HSE06@PBE run on SnGe2Si3N8 [Pm], +2.4% biaxial strain in the (001) plane finished: calculated direct band gap = 3.957 eV